We ran r2SCAN meta-GGA on a B_Ni^{0} center in HfNi2B2 (hafnium nickel boride) [I4/mmm] (25-site supercell) and found that its mean outward shift of the defect site's first shell of neighbours is -0.058 Å and its largest shift of a host atom is 0.064 Å.